Computed values

When a La atom occupying a Hf lattice site (site 2 of 2) in orthorhombic Hf$_{3}$ZrO$_{8}$ [Amm2, #38] (substitution level 1/6) is calculated with DFT (PBEsol), the unit-cell parameter a is 3.661 Å, the b is 7.256 Å, the unit-cell edge length c is 10.50 Å, the average distance from the impurity site to the 4 nearest atoms is 2.398 Å and the change in average atomic volume is 6.856 %.

When a Bi atom occupying a Te lattice site in hessite (Ag$_{2}$Te) (substitution level 1/8) is calculated with r2SCAN meta-GGA, the unit-cell parameter a is 7.994 Å, the b is 4.500 Å, the unit-cell edge length c is 9.086 Å, the average distance from the impurity site to the 8 nearest atoms is 2.986 Å and the change in average atomic volume is -0.164 %.

When Ta substituting for Zr (site 1 of 2) in ZrSiC2 [P3m1] (1 in 8) is calculated with DFT (PBE), the unit-cell parameter a is 3.330 Å, the unit-cell edge length c is 11.11 Å, the average distance from the impurity site to the 4 nearest atoms is 2.062 Å and the change in average atomic volume is -0.886 %.

When a Nb atom occupying a Ta lattice site in orthorhombic TaWAs$_{2}$ [Pmm2, #25] (doped with 12.5% niobium) is calculated with r2SCAN meta-GGA, the unit-cell parameter a is 3.379 Å, the b is 3.395 Å, the unit-cell edge length c is 5.852 Å, the average distance from the impurity site to the 6 nearest atoms is 2.599 Å and the change in average atomic volume is 0.030 %.

We ran DFT (PBE) on a Ti atom occupying a Mn lattice site in hexagonal MnB$_{2}$ [P6/mmm, #191] (substitution level 1/8) (remark: not the ground state) and found that its unit-cell parameter a is 2.988 Å, its unit-cell edge length c is 2.983 Å, its average distance from the impurity site to the 12 nearest atoms is 2.302 Å and its change in average atomic volume is 1.897 %.

When a Nb atom occupying a Hf lattice site (site 3 of 3) in rhombohedral Hf$_{5}$Al$_{2}$C$_{3}$ [R$\bar{3}$m, #166] (doped with 6.67% niobium) is calculated with DFT (PBEsol), the unit-cell parameter a is 3.245 Å, the unit-cell edge length c is 50.54 Å, the average distance from the impurity site to the 3 nearest atoms is 2.192 Å and the change in average atomic volume is -0.910 %.

When SnGe2Si5 [R3m] is calculated with DFT (PBE), the unit-cell parameter a is 4.022 Å and the unit-cell edge length c is 39.47 Å.

We ran DFT (PBEsol) on In substituting for Mg in MgCoGeO4 [Imma] (1 in 4) and found that its unit-cell parameter a is 5.899 Å, its b is 5.995 Å, its unit-cell edge length c is 8.422 Å, its average distance from the impurity site to the 6 nearest atoms is 2.143 Å and its change in average atomic volume is 3.511 %.

We ran DFT (PBEsol) on a Co atom occupying an In lattice site in 2H-CuInO$_{2}$ [P6$_{3}$/mmc, #194] (substitution level 1/8) and found that its unit-cell parameter a is 3.255 Å, its unit-cell edge length c is 11.47 Å, its average distance from the impurity site to the 6 nearest atoms is 1.962 Å and its change in average atomic volume is -3.818 %.

We ran r2SCAN meta-GGA on Al substituting for Ge (next to 2 Ge, 2 Pd and 4 Pt) in Pt3PdGe2Si2 [Pm] (25% Al) and found that its unit-cell parameter a is 5.640 Å, its b is 3.616 Å, its unit-cell edge length c is 6.112 Å, its average distance from the impurity site to the 8 nearest atoms is 2.659 Å and its change in average atomic volume is -0.960 %.

We ran PBE+D3(BJ) on a Sb atom occupying a Se lattice site (site 2 of 3) in trigonal W$_{2}$Se$_{3}$Te [P3m1, #156] (doped with 16.7% antimony) and found that its unit-cell parameter a is 3.310 Å, its unit-cell edge length c is 13.34 Å, its average distance from the impurity site to the 3 nearest atoms is 2.843 Å and its change in average atomic volume is 1.283 %.

When Ba3HfZr2O9 [P4/mmm] is calculated with DFT (PBE), the unit-cell parameter a is 4.224 Å and the unit-cell edge length c is 12.68 Å.